Computed values

Within RPBE//r2SCAN+rVV10, the ligand transfer O* + CCl4 → O-CCl3* + Cl*, which hands Cl to a top Sn atom (originally bonded to 5 O) on bare rutile SnO2(110) (1.29 nm² cell) (remark: not checked against measurements; other bonds change too; sensitive to the slab's thickness) is found to have a reaction energy with the separated reactants as the zero of energy of -1.82 eV.
Li₅Ni₃N₃ (P6̄2m, no. 189) (monocrystalline with (101̄1) top facet, current flow in the plane of that facet and normal to [1̄21̄0], zero surface specularity) was studied in r2SCAN + a Boltzmann size-effect model (remark: not checked against measurements; its bulk resistivity comes from a calculation that missed its lab check), where its ρ(295 K) of a square wire, w = h = 5 nm equals 520 μΩ·cm, its ρ(295 K) of a square wire, w = h = 10 nm equals 273 μΩ·cm and its ρ(295 K) of a square wire, w = h = 20 nm equals 150 μΩ·cm.
the gas-phase dissociative ionization e⁻ + MoO2Cl2(NMe3) → MoO2Cl(NMe3)⁺ + Cl + 2 e⁻ was studied in r2SCAN-D4//ωB97X-D3(BJ) (remark: not checked against measurements), where its 0 K thermochemical limit for the reaction equals 10.34 eV.
An In atom (neighbours O at 2.18, 2.19, 2.20, 2.26 and 2.38 Å; H at 1.79 Å; nearest metal Zn at 3.04 Å; 1.79 Å from the defect) at an O vacancy holding one H (charge +1; as H on metal; the missing O was bonded to 3 In; nearest metals In at 2.0 Å, In at 2.3 Å, In at 2.5 Å, Zn at 3.6 Å and In at 3.7 Å) in amorphous In-Ga-Zn-O (In:Ga:Zn = 3:1:2) was studied in r2SCAN ΔSCF (remark: not checked against measurements; a learned potential made the glass; without the cell's charged background, about 0.2 eV higher per unit of positive charge), where its In 3d core-level shift (CLS) from the mean In binding energy in the pristine film equals -0.15 eV.
Within RPBE//rev-vdW-DF2, CH₂OH(ads) → CH₂(ads) + OH(ads) on C54-phase TiSi₂(111) with Si termination (remark: not checked against measurements) is found to have a ΔEr (each adsorbed species calculated separately) of -0.92 eV.
the aqueous equilibrium [InF(H2O)5]²⁺ + F⁻ ⇌ [InF2(H2O)4]⁺ + H2O was studied in ωB97M-V/C-PCM//B3LYP-D4 with no outer waters (remark: the same calculation in ωB97M-V/SMD missed its lab check; a structure keeps a stray imaginary mode), where its log10 of the stability constant at 25 °C equals 23.8.
The removal of one surface atom as Ni(g) on S-covered NiAl(110) at a coverage of 8.7 S atoms/nm², starting from the clean surface (surface unit cell of 0.92 nm²) was studied in rev-vdW-DF2//r2SCAN+rVV10 (remark: not checked against measurements; a rebuilt layer, which a real surface needn't reach; an upper bound), where its E_rem, lowest value among the sites found, any ligands sourced from the surface equals 5.23 eV.
Within B2GP-PLYP-D3(BJ)//ωB97X-D3(BJ), gaseous TiCl(OEt) (name: chloro(ethoxo)titanium) (remark: the singlet is spin-contaminated, so the true gap is probably about twice this) is found to have an electronic energy difference (singlet minus triplet) of 0.42 eV.
low-density amorphous InGaZnO₄ (5.24 g/cm³) with an O vacancy (averaged over samples) was studied in DFT (r2SCAN) (remark: a learned potential made the glass; not checked against measurements; the RPA puts such levels lower in energy), where its CTL (+2/0) depth from the CBM, most stable site at each charge equals -0.22 eV.
[Co(C₂H₄O₇P₂)(H₂O)₄]²⁻ in aqueous solution (octahedral, quartet, ligand bound by 2 phosphoryl O, protonated at alcohol O; ligand, in any protonation state: 1-hydroxyethane-1,1-diphosphonate) was studied in B3LYP-D4/C-PCM with no outer waters, where its maximum harmonic frequency ω_max equals 3831 1/cm.
An O atom (in C4H12NO3Si; bonded to H and O; accepting 2 H bonds from O, donating an H bond to O) of the adsorbed product of the step O-SiMe2(NMe2)* + O3 → O-SiMe2(NMeCH2-OOOH)* (earlier: SiMe2(NMe2)2 binds at O-H and loses NMe2 as HNMe2) on α-cristobalite SiO2(101) with 4.9 single silanols per nm² (coverage 0.61 per nm²) was studied in r2SCAN ΔSCF on r2SCAN+rVV10 geometries (remark: its lab check passed, but had no case like this; the product may have lower forms), where its O 1s initial-state shift vs. the substrate line equals 1.97 eV.
the gas-phase dissociative electron attachment e⁻ + mmp → CH3OCH2C(O)CH3 + CH3⁻ (parent molecule: 1-methoxy-2-methyl-2-propoxyl radical) was studied in B2GP-PLYP-D3(BJ)//ωB97X-D3(BJ) (remark: not checked against measurements), where its 0 K thermochemical limit for the reaction equals 0.13 eV.
Within r2SCAN ΔSCF on r2SCAN+rVV10 geometries, an N atom (in BCl2H5HfN3; bonded to 2 H and Hf) of the adsorbed product of the step Hf-N-H* + BCl3 → Hf-N-BCl2* + HCl (earlier: HfCl4 binds at N-H and loses Cl as HCl, then NH3 replaces the grafted group's Cl with NH2, releasing HCl (three times)) on NH₂/NH-terminated β-Si₃N₄(0001) with 6.0 NH₂ nm⁻² and 6.0 NH nm⁻² (coverage = 0.67/nm2) (remark: its lab check passed, but had no case like this; the product may have lower forms) is found to have a binding energy Eb of the nitrogen 1s level with respect to the vacuum level of the surface without adsorbates (calibrated to one measured line) of 400.82 eV, a nitrogen 1s core-electron binding energy shift (ΔCEBE) from the same level in the substrate of 0.40 eV, a N 1s initial-state shift vs. the substrate line of -0.35 eV and a final-state relaxation term in BE(N 1s) − BE(substrate N 1s) of 0.75 eV.
Within DD-PBE0 on HSE06 geometries, the Mo_Hf defect in monoclinic HfO₂ (P2₁/c, no. 14) (q = -2, S = 1, approximate C1 symmetry) (remark: this charge is never the stable one) is found to have a N↑ − N↓ summed over all Hf atoms of -0.07 electrons, a N↑ − N↓ summed over all Mo atoms of 1.78 electrons and a N↑ − N↓ summed over all O atoms of 0.29 electrons.
Ge (Fd3̄m, no. 227) (relaxed [111] tensile loading at a fixed hydrostatic pressure of 8 GPa, with the pressurized crystal as the stress and strain reference) was studied in DFT (r2SCAN), where its spacing of the Ge-Ge neighbours stretched most by the load at 0% strain in tension equals 2.387 Å, its spacing of the Ge-Ge neighbours stretched most by the load at 1% strain in tension equals 2.399 Å, its spacing of the Ge-Ge neighbours stretched most by the load at 2.5% strain in tension equals 2.419 Å, its spacing of the Ge-Ge neighbours stretched most by the load at 5% strain in tension equals 2.456 Å, its spacing of the Ge-Ge neighbours stretched most by the load at 7.5% strain in tension equals 2.498 Å and its spacing of the Ge-Ge neighbours stretched most by the load at 10% strain in tension equals 2.541 Å.
Within HISS, oxygen vacancy in amorphous mixed In–Zn oxide, metal ratio In:Zn = 2:1 (electron chemical potential at the CBM, ½O₂ as the reservoir) (remark: a learned potential made the glass; not checked against measurements) is found to have a standard deviation over samples of the minimum E_form plus long-range migration barrier, charge state +2 of 0.23 eV.
Within optB88-vdW//r2SCAN+rVV10, the reaction Hf(NMe2)4 → C8H23HfN4* + H* (by C-H scission; Hf(NMe2)4 = tetrakis(dimethylamido)hafnium) at a full inhibitor layer of ethanethiol (bound by EtSH → C2H5S* + ½ H2; 6.1 per nm²) on bare W(110) (1.48 nm² cell) (remark: not checked against measurements; the inhibitors move aside, over an unknown barrier) is found to have a saddle-point energy relative to the isolated reactants of 1.85 eV, a reaction barrier from the adsorbed state of 2.56 eV and an increase in TS energy caused by the inhibitor, relative to the uninhibited surface, each at its best site of 4.78 eV.
Within binary-encounter-Bethe (BEB) theory on Hartree-Fock orbitals with an ωB97M-V threshold, gaseous Hf(CH2tBu)Cl3 (name: trichloro(neopentyl)hafnium) (remark: not checked against measurements; Hartree-Fock's electronic state may differ from DFT's) is found to have a peak value of the total electron ionisation cross-section Q_ion of 25.2 Å² and an E(σ_max) for electron-impact ionization of 74 eV.
The etch step *MoCl3 + *Cl → MoCl4(g) (the Mo is an adatom, and takes Cl from the terrace) on Mo(110) with a terrace Cl coverage of 3.6 nm⁻² (surface unit cell of 1.12 nm²) was studied in r2SCAN+rVV10 (remark: not checked against measurements; a structure isn't fully relaxed), where its reverse activation energy from the adsorbed products equals 0.48 eV.
Within DFT (r2SCAN), polar orthorhombic (Pca21) HfO2 with Gd on 6.25% of the cation sites and compensating vacancies on 1.56% of the O sites ((111) film at +1% biaxial strain, one quasi-random Hf30Gd2O63 cell, single domain, axis 1 the long one and 3 along the polarization as counted from fluorite) (remark: not checked against measurements) is found to have an elastic constant C44 of 86 GPa, an elastic constant C55 of 69 GPa and an elastic constant C66 of 111 GPa.
The Zr_Cu + C_i defect complex in Cu (Fm3̄m, no. 225) (supercell of 108 sites, pair distance 2.42 Å, 3 shared host neighbours, C with 6 neighbouring Cu) was studied in DFT (r2SCAN), where its shortest C-Cu interatomic distance equals 1.92 Å.
cyclo-CH(SiI₃)CHCHCHCH adsorbed on the Ni/Si-terminated NiSi(111) surface was studied in r2SCAN+rVV10//rev-vdW-DF2 (remark: the same calculation in rev-vdW-DF2 missed its lab check), where its E_ads (negative if bound) equals -2.41 eV and its formation energy w.r.t. HI(g) + SiH₄(g) + CH₄(g) + H₂(g) equals 2.08 eV.
Within PBEsol (partly with r2SCAN force constants) + T-matrix and Boltzmann transport, the carbon monovacancy (V_C) in 4H-SiC (P6₃mc, no. 186) (1×10²⁰ cm⁻³ defects of charge +2 on quasi-cubic C sites of the 4H lattice, at 300 K within the RTA, ignoring scattering by free carriers) (remark: the same calculation in r2SCAN missed its lab check on dopants that give free carriers; the defect's scattering is probably a little low; from a small supercell, whose images affect the defect strongly; a lower structure may have been missed; this charge state may not be the stable one) is found to have a frequency up to which the spectral thermal conductivity integrates to 50% of κ_lat of 2.6 THz and a phonon mean free path at 50% cumulative thermal conductivity of 1600 nm.
Within unimolecular rate theory on ωB97M-V//PBE0-D3(BJ), gaseous HfF4 (10 Pa in a N₂ background of 100 Pa) (remark: this method missed its lab check on main-group rates; faster routes may be missing) is found to have an upper bound on the total one-step unimolecular decomposition rate constant, as log10(k/s⁻¹), at 100 °C of -76.8, an upper bound on the total one-step unimolecular decomposition rate constant, as log10(k/s⁻¹), at 200 °C of -55.9, an upper bound on the total one-step unimolecular decomposition rate constant, as log10(k/s⁻¹), at 300 °C of -43.1 and an upper bound on the total one-step unimolecular decomposition rate constant, as log10(k/s⁻¹), at 400 °C of -34.3.
An O atom (neighbours In at 2.18 Å (which has 7 O), In at 2.18 Å (6 O), In at 2.26 Å (5 O), In at 2.28 Å (6 O)) in In₂O₃ with an amorphous structure (pristine, quenched model 2, 1 eV broadening, energies calibrated against the measured ZnO peak) was studied in LAK with a full core hole on r2SCAN geometries (remark: such values missed their lab check; a learned potential made the glass), where its onset energy of the oxygen K-edge NEXAFS spectrum at the 0.25 Mb level equals 531.49 eV, its absorption-weighted mean photon energy ⟨E⟩ at the O K edge from 528 to 548 eV equals 538.17 eV, its oxygen K-edge absorption peak energy (1st of 2 peaks) equals 533.1 eV and its O K-edge NEXAFS peak energy (2nd peak out of 2) equals 536.8 eV.
Within r2SCAN ΔSCF on r2SCAN+rVV10 geometries, a surface Si atom (bonded to 3 Si, and to S of the adsorbate; 0.5 Å below the adsorbate-free surface's top heavy atom) beside intact adsorbed MeSH on bare Si(100), with buckled dimers (p(2×2)) (coverage 0.85 per nm²) (remark: its lab check passed, but had no case like this; at best metastable, as a reacted form is lower) is found to have a binding energy Eb of the silicon 2p3/2 level with respect to the vacuum level of the surface without adsorbates (calibrated to one measured line) of 104.87 eV, a silicon 2p3/2 core-electron binding energy shift (ΔCEBE) from the same level in the substrate of 0.63 eV, a Si 2p3/2 initial-state shift vs. the substrate line of 0.55 eV and a final-state relaxation term in BE(Si 2p3/2) − BE(substrate Si 2p3/2) of 0.08 eV.
A Ga atom (bonded to 6 O at 1.94 to 2.06 Å) in amorphous In-Ga-Zn-O (In:Ga:Zn = 3:2:1) (non-defective cell, melt-quench realization 2) was studied in LAK on r2SCAN geometries (remark: such values missed their lab check; a learned potential made the glass), where its ⁷¹Ga quadrupolar coupling constant C_Q equals 7.1 MHz.
Within LAK on r2SCAN geometries, an O atom (bonded to 4 Ga at 1.91 to 2.05 Å) in amorphous In-Ga-O with In:Ga = 3:1 (non-defective cell, melt-quench realization 1) (remark: such values missed their lab check; a learned potential made the glass) is found to have a ¹⁷O quadrupole coupling constant (C_Q) of 2.54 MHz.
Ba-substituted polar orthorhombic Hf₀.₅Zr₀.₅O₂ with Ba on 3.12% of cation sites and 1.56% of the O sites vacant to compensate it ((111) growth plane, +1% biaxial strain, disorder represented by a single quasi-random Zr₁₆Hf₁₅BaO₆₃ supercell) was studied in HSE06 on r2SCAN+rVV10 geometries (remark: not checked against measurements), where its calculated electronic band gap (counting any defect levels) equals 5.4 eV.
an interstitial O2 molecule in amorphous Ga-Zn oxide (Ga:Zn = 2:1) (at a site beside a void where it rests at charge 0 as a triplet O2 molecule, with O bonded to Zn at 2.44 Å, and O bonded to no metal, Fermi level at the conduction band minimum, against O2 gas) was studied in DD-PBE0 (remark: a learned potential made the glass; not checked against measurements, and a related check on crystals missed; without dispersion; one site in one model), where its defect formation energy, q = 0 equals 0.68 eV, its defect formation energy, q = -1 equals -0.77 eV and its defect formation energy, q = -2 equals -2.05 eV.
Within DFT (PBEsol), the V_Ni defect in Ni₂Al₃ (P3̄m1, no. 164) (remark: the same calculation in r2SCAN missed its lab check on diffusion in compounds) is found to have a migration barrier in the basal plane of 2.41 eV, a sum of defect formation energy and basal-plane migration barrier, stoichiometric crystal at 300 °C of 3.12 eV, a migration energy Em (∥ c) of 2.62 eV and an activation enthalpy for diffusion parallel to c, ΔHf + ΔHm, at stoichiometry and 300 °C of 3.34 eV.
Within DFT (r2SCAN), wurtzite GaN with Be on 8.33% of the cation sites and Ge on 8.33% of the cation sites (stress-free, one quasi-random Ga40Be4Ge4N48 cell) (remark: not checked against measurements) is found to have a static relative permittivity εr normal to c at constant strain of 9.81 and a clamped static relative permittivity along the c axis of 11.02.